Simulation summary

Calculations on V_O + N near the interface of a-Al<sub>2</sub>O<sub>3</sub> on a-InGaZn<sub>4</sub>O<sub>7</sub> (in the amorphous Al<sub>2</sub>O<sub>3</sub>, 1.9 Å away from interface 1) with TASK (remark: one site in one model; a metastable level in HSE06; includes a wider rearrangement of the stack; the same calculation in HSE06 missed its lab check) yield a (+4/+3) charge transition level above the a-InGaZn<sub>4</sub>O<sub>7</sub> VBM of 0.91 eV.
Calculations on oxygen vacancy near the a-HfO<sub>2</sub>/a-InGaZn<sub>4</sub>O<sub>7</sub> interface (in the amorphous InGaZn<sub>4</sub>O<sub>7</sub>, 0.6 Å away from interface 1) with HISS (remark: one site in one model; one charge is only metastable; the glass itself may hold the carrier; a nearby site is lower; a lower state of another sort isn't counted; includes a wider rearrangement of the stack; a lower structure may be missing; the same calculation in HSE06 missed its lab check) yield a (+2/+1) charge transition level above the a-InGaZn<sub>4</sub>O<sub>7</sub> VBM of 4.17 eV and a (+2/0) charge transition level above the a-InGaZn<sub>4</sub>O<sub>7</sub> VBM of 3.66 eV.